crystal & case & method & mean Sb-host bond length in the fourth subsurface layer [angstrom] \\
\hline
clean AlN(000-1)-(2×2) surface with Al adatoms & neutral Sb atom on N's site, lateral cell area of 1.00 nm² & r2SCAN+rVV10 & 2.56 \\